Task: estimate the r2SCAN result for a Pb dopant on a Si site (PbSi) (site 3 of 5) in Sn3Ge4Si5 (No. 6) (1 in every 10 substituted).
Answer: calculated gap between filled and empty levels 0.045 eV

Q: What does N12 give for a Ga dopant on a Si site (GaSi) in barium disilicide (No. 212) (1 in every 16 substituted)?
A: The calculated gap between filled and empty levels is 0.000 eV.

Q: What does WC give for a neutral Hf antisite on the Ti site (HfTi) in Zn3Ti2Hf (No. 123) (24-atom host supercell)?
A: The calculated gap between filled and empty levels is 0.000 eV.

Task: estimate the r²SCAN+rVV10 result for Hg3Cd4Se3Te4 (No. 8).
Answer: calculated gap between filled and empty levels 0.000 eV

Q: What does LDA give for a Si dopant on a Ga site (SiGa) (site 4 of 5) in Al3Ga5Te3Se5 (No. 156) (1 in every 15 substituted)?
A: The calculated gap between filled and empty levels is 0.000 eV.

Task: estimate the r2SCAN result for a Zr dopant on a vanadium site (Zr_V) in A15 V3As (1 in every 24 substituted).
Answer: calculated gap between filled and empty levels 0.000 eV

Q: What does HSE06 give for a neutral In-on-Sb antisite (site 1 of 4) in In5AlAs2Sb4 (Pm) (24-atom cell)?
A: The calculated gap between filled and empty levels is 0.000 eV.

Task: estimate the HSE06 result for RuTa2Si2 (No. 12).
Answer: calculated gap between filled and empty levels 0.124 eV

Q: What does SCAN+rVV10 give for the neutral Sn self-interstitial (Sn_i) in Sn2In2CuAgS8 (No. 44) (28-atom host supercell)?
A: The calculated gap between filled and empty levels is 0.000 eV.

Task: estimate the DSH result for Bi2BaF12 (No. 2).
Answer: calculated gap between filled and empty levels 8.018 eV

Q: What does LDA give for Ge substituting for As (site 1 of 2) in Ga4As3Sb (Pmm2) (1 in 12)?
A: The calculated gap between filled and empty levels is 0.000 eV.

Q: What does vdW-DF-cx give for a Ti dopant on a Bi site (TiBi) in trirutile Bi2MgO6 (1 in every 8 substituted)?
A: The calculated gap between filled and empty levels is 0.000 eV.

Q: What does revTPSS give for a Pb dopant on a Sn site (PbSn) in SnAg2BeSe4 (No. 121) (1 in every 4 substituted)?
A: The calculated gap between filled and empty levels is 0.000 eV.

Q: What does WC give for Sn substituting for Sb in BaSrAg2Sb2 (P-3m1) (1 in 8)?
A: The calculated gap between filled and empty levels is 0.000 eV.

Task: estimate the LDA result for Si substituting for N (site 7 of 8) in GaAlN2 (P3m1) (12.5% Si).
Answer: calculated gap between filled and empty levels 0.000 eV

Q: What does PBEsol give for a Sn dopant on an In site (SnIn) in Ga4InBAs6 (No. 115) (1 in every 4 substituted)?
A: The calculated gap between filled and empty levels is 0.000 eV.

Q: What does PBEsol give for BaB2PbO6 (R-3)?
A: The calculated gap between filled and empty levels is 2.024 eV.

Q: What does PBEsol give for a neutral Pt antisite on the Ag site (PtAg) in AgPt2Se4 (No. 10) (28-atom host supercell)?
A: The calculated gap between filled and empty levels is 0.000 eV.

Q: What does HSE06 give for a Sb dopant on a Zn site (SbZn) in 2H-zinc sulfide (25% Sb doping)?
A: The calculated gap between filled and empty levels is 0.000 eV.

Task: estimate the RS-DDH result for a Ge dopant on an O site (Ge_O) in zircon gadolinium vanadate (1 in every 24 substituted).
Answer: calculated gap between filled and empty levels 1.945 eV, net spin moment of the cell 44 μB and largest spin moment on one atom 6.945 μB

Task: estimate the CAM-B3LYP result for N substituting for O (next to 3 Li and 3 Nb) in Li3NbO4 (I-43m) (1 in 16).
Answer: calculated gap between filled and empty levels 5.380 eV, net spin moment of the cell 1 μB and largest spin moment on one atom 0.546 μB

Task: estimate the r²SCAN+rVV10 result for a Fe dopant on a Ni site (FeNi) (site 1 of 2) in Ni3Se4O10Cl2 (No. 12) (11.1% Fe doping) (remark: not the ground state).
Answer: calculated gap between filled and empty levels 0.705 eV

Q: What does HSE06 give for a Se dopant on a S site (SeS) in LaAsS (No. 62) (1 in every 8 substituted)?
A: The calculated gap between filled and empty levels is 0.000 eV.

Task: estimate the HSE06 result for IrLi3O4 (No. 2).
Answer: calculated gap between filled and empty levels 2.043 eV and largest spin moment on one atom 1.193 μB

Task: estimate the HSE06 result for a neutral Sr monovacancy (VSr) (3-fold site) in Sr2HgPBi (No. 11) (30-atom host supercell).
Answer: calculated gap between filled and empty levels 0.000 eV

Q: What does HSEsol give for a neutral Si monovacancy (VSi) (site 4 of 9) in ordered Sn0.4375Si0.5625 (No. 8) (48-atom host supercell) (remark: doubtful: the moment doesn't fit the electron count, so bands are partly filled on this k-mesh)?
A: The calculated gap between filled and empty levels is 0.000 eV, the net spin moment of the cell is 1 μB and the largest spin moment on one atom is 0.117 μB.

Task: estimate the HISS result for CuMg5O6 (No. 12).
Answer: calculated gap between filled and empty levels 4.529 eV and largest spin moment on one atom 0.792 μB

Q: What does HSE06 give for an As dopant on a Te site (AsTe) in ordered ZnS0.75Te0.25 (No. 38) (1 in every 4 substituted) (remark: doubtful: a missing or small moment may come from starting with too little spin, or none)?
A: The calculated gap between filled and empty levels is 0.000 eV.

Task: estimate the vdW-DF result for a Fe dopant on an In site (FeIn) in chalcopyrite silver indium telluride (1 in every 10 substituted).
Answer: calculated gap between filled and empty levels 0.024 eV

Task: estimate the LDA result for a W dopant on a Zn site (WZn) in sphalerite zinc telluride (1 in every 16 substituted).
Answer: calculated gap between filled and empty levels 0.000 eV

Task: estimate the r²SCAN+rVV10 result for Sn substituting for Fe in Rb3FeO3 (C2/m) (1 in 6).
Answer: calculated gap between filled and empty levels 0.800 eV

Task: estimate the HSE06 result for Pb substituting for Na in CsNa2H3 (Immm) (1 in 18).
Answer: calculated gap between filled and empty levels 1.404 eV, net spin moment of the cell 1 μB and largest spin moment on one atom 0.249 μB